Calculated properties

the aqueous conversion of [Ce(HPO4)(H2O)8]⁺ (tricapped trigonal prismatic, doublet, ligand bound by 1 phosphoryl O, protonated at phosphoryl O) to [Ce(HPO4)(H2O)6]⁺ (capped trigonal prismatic, doublet, ligand bound by 1 phosphoryl O, protonated at phosphoryl O), balanced by liquid water; ligand, in any protonation state: phosphate by LC-ωPBE-D3(BJ)/SMD//B3LYP-D4 with no outer waters (remark: not checked against measurements) → standard Gibbs energy change at 25 °C -1.1 kJ/mol
aqueous conversion of [Ti(SO3)(OH)2(H2O)2] (distorted octahedral, singlet, ligand bound by 2 O) to [Ti(SO3)(OH)2(H2O)] (trigonal bipyramidal, singlet, ligand bound by 2 O), balanced by liquid water; ligand, in any protonation state: sulfite by ωB97M-V/SMD//B3LYP-D4 with no outer waters (remark: not checked against measurements) → standard Gibbs energy change at 25 °C 10.4 kJ/mol
aqueous conversion of [Ce(HO2)2(H2O)5]⁺ (distorted tricapped trigonal prismatic, doublet, ligand bound by 2 O and 2 OH, protonated at coordinated O ×2) to [Ce(HO2)2(H2O)5]⁺ (dodecahedral, doublet, ligand bound by 2 O and 1 OH, protonated at O and coordinated O), ligand, in any protonation state: peroxide by PBE0-D3(BJ)/SMD//B3LYP-D4 with no outer waters (remark: not checked against measurements) → standard Gibbs energy change at 25 °C 9.1 kJ/mol
aqueous conversion of [Ru(HO2)(OH)4(H2O)]⁻ (octahedral, triplet, ligand bound by 1 O, protonated at O) to [Ru(HO2)(OH)4]⁻ (trigonal bipyramidal, singlet, ligand bound by 1 O, protonated at O), balanced by liquid water; ligand, in any protonation state: peroxide by PBE0-D3(BJ)/SMD//B3LYP-D4 with no outer waters (remark: not checked against measurements) → standard Gibbs energy change at 25 °C 8.2 kJ/mol
aqueous conversion of [Ce(H2O)9]⁴⁺ (tricapped trigonal prismatic, singlet) to [Ce(H2O)8]⁴⁺ (square antiprismatic, singlet), atom balance closed with H2O(liq) by PBE0-D3(BJ)/SMD//B3LYP-D4 with no outer waters (remark: not checked against measurements) → standard Gibbs energy change at 25 °C -0.1 kJ/mol
the aqueous conversion of [Ru(C2H3O2)2(H2O)4]⁺ (octahedral, doublet, ligand bound by 2 carboxyl O) to [Ru(C2H3O2)2(H2O)3]⁺ (octahedral, doublet, ligand bound by 3 carboxyl O), balanced by liquid water; ligand, in any protonation state: acetate by ωB97M-V/SMD//B3LYP-D4 with no outer waters (remark: not checked against measurements) → standard Gibbs energy change at 25 °C 10.4 kJ/mol
aqueous conversion of [In(C10H12N2O8)(H2O)2]⁻ (dodecahedral, singlet, ligand bound by 2 amine N and 4 carboxyl O) to [In(C10H12N2O8)]⁻ (octahedral, singlet, ligand bound by 2 amine N and 4 carboxyl O), balanced by liquid water; ligand, in any protonation state: ethylenediaminetetraacetate by PBE0-D3(BJ)/SMD//B3LYP-D4 with no outer waters (remark: not checked against measurements) → standard Gibbs energy change at 25 °C -16.3 kJ/mol
the aqueous conversion of [Sn(C6H5N3)(OH)(H2O)2]⁺ (distorted seesaw, singlet, ligand bound by 1 ring N, protonated at ring N) to [Sn(C6H4N3)(H2O)3]⁺ (seesaw, singlet, ligand bound by 1 ring N), balanced by liquid water; ligand, in any protonation state: benzotriazole by LC-ωPBE-D3(BJ)/SMD//B3LYP-D4 with no outer waters (remark: not checked against measurements) → standard Gibbs energy change at 25 °C 8.2 kJ/mol
aqueous conversion of [Cu(HO2)3(H2O)]⁻ (square planar, doublet, ligand bound by 3 O, protonated at O ×3) to [Cu(HO2)3]⁻ (T-shaped, doublet, ligand bound by 3 O, protonated at O ×3), balanced by liquid water; ligand, in any protonation state: peroxide by LC-ωPBE-D3(BJ)/SMD//B3LYP-D4 with no outer waters (remark: not checked against measurements) → standard Gibbs energy change at 25 °C 11.7 kJ/mol
aqueous conversion of [Y(OH)2(H2O)5]⁺ (capped octahedral, singlet) to [Y(OH)2(H2O)4]⁺ (octahedral, singlet), atom balance closed with H2O(liq) by LC-ωPBE-D3(BJ)/SMD//B3LYP-D4 with no outer waters (remark: not checked against measurements) → standard Gibbs energy change at 25 °C -2.8 kJ/mol
aqueous conversion of [Cu(C2H7NO)2(H2O)2]²⁺ (octahedral, doublet, ligand bound by 2 alcohol OH and 2 amine N, protonated at coordinated alcohol O ×2) to [Cu(C2H7NO)2(H2O)]²⁺ (square pyramidal, doublet, ligand bound by 2 alcohol OH and 2 amine N, protonated at coordinated alcohol O ×2), balanced by liquid water; ligand, in any protonation state: ethanolamine by LC-ωPBE-D3(BJ)/SMD//B3LYP-D4 with no outer waters (remark: not checked against measurements) → standard Gibbs energy change at 25 °C -4.3 kJ/mol
aqueous conversion of [VO2(C4H4O6)(H2O)]⁻ (distorted trigonal bipyramidal, singlet, ligand bound by 1 alcohol O and 1 carboxyl O, protonated at alcohol O and carboxyl O) to [VO(C4H4O6)(OH)2]⁻ (trigonal bipyramidal, singlet, ligand bound by 1 alcohol O and 1 carboxyl O, protonated at alcohol O and carboxyl O), balanced by liquid water; ligand, in any protonation state: L-tartrate by LC-ωPBE-D3(BJ)/SMD//B3LYP-D4 with no outer waters (remark: not checked against measurements) → standard Gibbs energy change at 25 °C 6.5 kJ/mol
the aqueous conversion of [Zn(C4H4O5)(H2O)5] (octahedral, singlet, ligand bound by 1 carboxyl O, protonated at alcohol O) to [Zn(C4H4O5)(H2O)4] (octahedral, singlet, ligand bound by 2 carboxyl O, protonated at alcohol O), balanced by liquid water; ligand, in any protonation state: L-malate by ωB97M-V/SMD//B3LYP-D4 with no outer waters (remark: not checked against measurements) → standard Gibbs energy change at 25 °C 8.8 kJ/mol
aqueous conversion of [WO2(C3H3O4)2(H2O)] (distorted octahedral, singlet, ligand bound by 3 carboxyl O, protonated at carboxyl O ×2) to [WO(C3H2O4)(C3H3O4)(OH)] (octahedral, singlet, ligand bound by 4 carboxyl O, protonated at carboxyl O), balanced by liquid water; ligand, in any protonation state: malonate by PBE0-D3(BJ)/SMD//B3LYP-D4 with no outer waters (remark: not checked against measurements) → standard Gibbs energy change at 25 °C -6.8 kJ/mol
aqueous conversion of [CuO(H2O)4]⁺ (square pyramidal, triplet) to [Cu(OH)2(H2O)3]⁺ (square pyramidal, singlet), atom balance closed with H2O(liq) by PBE0-D3(BJ)/SMD//B3LYP-D4 with no outer waters (remark: not checked against measurements) → standard Gibbs energy change at 25 °C 11.1 kJ/mol
aqueous conversion of [YF3(OH)(H2O)2]⁻ (distorted octahedral, singlet) to [YF3(OH)(H2O)3]⁻ (capped trigonal prismatic, singlet), atom balance closed with H2O(liq) by PBE0-D3(BJ)/SMD//B3LYP-D4 with no outer waters (remark: not checked against measurements) → standard Gibbs energy change at 25 °C 22.4 kJ/mol
aqueous conversion of [Ta(C3H2O4)(OH)3(H2O)] (distorted octahedral, singlet, ligand bound by 2 carboxyl O) to [Ta(C3H3O4)(OH)4(H2O)] (octahedral, singlet, ligand bound by 1 carboxyl O, protonated at carboxyl O), balanced by liquid water; ligand, in any protonation state: malonate by LC-ωPBE-D3(BJ)/SMD//B3LYP-D4 with no outer waters (remark: not checked against measurements) → standard Gibbs energy change at 25 °C 16.8 kJ/mol
the aqueous conversion of [Hf(NCS)(OH)3(H2O)2] (distorted octahedral, singlet, ligand bound by 1 N) to [Hf(NCS)(OH)3(H2O)3] (pentagonal bipyramidal, singlet, ligand bound by 1 N), balanced by liquid water; ligand, in any protonation state: thiocyanate by PBE0-D3(BJ)/SMD//B3LYP-D4 with no outer waters (remark: not checked against measurements) → standard Gibbs energy change at 25 °C 35.5 kJ/mol
aqueous conversion of [CeF4(OH)(H2O)]²⁻ (octahedral, doublet) to [CeF4(OH)]²⁻ (trigonal bipyramidal, doublet), atom balance closed with H2O(liq) by ωB97M-V/SMD//B3LYP-D4 with 12 explicit outer waters and a learned potential's vibrations (remark: not checked against measurements; unsure by about 10 kJ/mol) → standard Gibbs energy change at 25 °C 15.0 kJ/mol
aqueous conversion of [Sr(C4H4O6)(H2O)6] (dodecahedral, singlet, ligand bound by 2 carboxyl O, protonated at alcohol O ×2) to [Sr(C4H4O6)(H2O)5] (square antiprismatic, singlet, ligand bound by 2 alcohol OH and 1 carboxyl O, protonated at coordinated alcohol O ×2), balanced by liquid water; ligand, in any protonation state: L-tartrate by ωB97M-V/SMD//B3LYP-D4 with 12 explicit outer waters and a learned potential's vibrations (remark: not checked against measurements; unsure by about 10 kJ/mol) → standard Gibbs energy change at 25 °C 3.0 kJ/mol
aqueous conversion of [Cu(C4H5NO4)(H2O)]⁻ (distorted T-shaped, singlet, ligand bound by 1 amine N and 1 carboxyl O) to [Cu(C4H6NO4)(OH)]⁻ (linear, singlet, ligand bound by 1 carboxyl O, protonated at amine N), balanced by liquid water; ligand, in any protonation state: iminodiacetate by PBE0-D3(BJ)/SMD//B3LYP-D4 with no outer waters (remark: not checked against measurements) → standard Gibbs energy change at 25 °C 15.4 kJ/mol
aqueous conversion of [Fe(C2H3O3)(H2O)4]²⁺ (octahedral, sextet, ligand bound by 1 alcohol O and 1 carboxyl O, protonated at carboxyl O) to [Fe(C2H4O3)(OH)(H2O)4]²⁺ (octahedral, sextet, ligand bound by 1 carboxyl O, protonated at alcohol O and carboxyl O), balanced by liquid water; ligand, in any protonation state: glycolate by r²SCAN-D4/SMD//B3LYP-D4 with no outer waters (remark: not checked against measurements) → standard Gibbs energy change at 25 °C 15.7 kJ/mol
the aqueous conversion of [Cu(C3H3NS)(H2O)5]²⁺ (octahedral, doublet, ligand bound by 1 ring N) to [Cu(C3H3NS)(H2O)4]²⁺ (square pyramidal, doublet, ligand bound by 1 ring N), balanced by liquid water; ligand, in any protonation state: thiazole by LC-ωPBE-D3(BJ)/SMD//B3LYP-D4 with no outer waters (remark: not checked against measurements) → standard Gibbs energy change at 25 °C -4.7 kJ/mol
the aqueous conversion of [CuI(H2O)3] (distorted tetrahedral, singlet) to [CuI(H2O)2] (trigonal planar, singlet), balanced by liquid water by ωB97M-V/SMD//B3LYP-D4 with no outer waters (remark: not checked against measurements) → standard Gibbs energy change at 25 °C -7.5 kJ/mol